{"formula": "N₅NiScV₃", "sg": "Amm2, no. 38", "xc": "DFT-PBEsol", "remark": "doubtful: the cell and its end members may not have kept one structure", "enthalpy of mixing ΔH_mix from the P4/mmm end members ScV₄N₅ and ScNi₄N₅ [meV/atom]": -47.23}